HSE06+SOC gives half-Heusler TaFeSb a undoped Seebeck coefficient (900 K) of -147 μV/K. r²SCAN+SOC predicts that tetragonal TaO2 in I4_1/a (remark: The undoped crystal's own electrons and holes change the coefficient by 10 μV/K or more up to 10¹⁹ per cm³ at 600 K and up to 10²⁰ at 900 K, and the second set's often at heavier doping and lower temperature too. Those values, of which some even have their sign reversed, hang on the gap, and on giving electrons and holes the same relaxation time. r2SCAN usually makes a gap too narrow. HSE06 gives these bands a gap of 1.32 eV; The holes are so heavy that they may hop rather than move in bands, which the calculation assumes) has a undoped Seebeck coefficient (a, 300 K) of -784 μV/K and a undoped Seebeck coefficient (c, 900 K) of -87 μV/K.